Calculated properties

monoclinic OsAs4 (space group #14); r²SCAN+rVV10; density: 8.70 g/cm³; energy above competing phases: 80 meV/atom; cohesive energy: 4.26 eV/atom